- ordered Sn0.75Si0.25O2 (space group Immm, #71): AM05 conduction-band effective mass 0.23 m₀
- LiInS2 (lithium indium disulfide) (space group P3m1, #156): AM05 conduction-band effective mass 0.57 m₀